Simulation summary

r2SCAN+U+rVV10 run on NaScVBr6 in P-31c finished: occupation n_3d per Sc atom = 1.5, occupation n_3d per V atom = 3.7, barycentre of the filled part of the V 3d band referenced to the valence band edge Ev = -0.80 eV, occupation n_4p per Br atom = 5.5, barycentre of the filled part of the Br 4p band referenced to the valence band edge Ev = -2.94 eV
r2SCAN+rVV10 run on Fr₃Sb₅O₉ in No. 157 finished: occupation n_5s per Sb atom = 1.4, barycentre of the filled part of the Sb 5s band referenced to the valence band edge Ev = -6.09 eV, occupation n_5p per Sb atom = 1.7, barycentre of the filled part of the Sb 5p band referenced to the valence band edge Ev = -3.10 eV, occupation n_2p per O atom = 5.0, barycentre of the filled part of the O 2p band referenced to the valence band edge Ev = -2.44 eV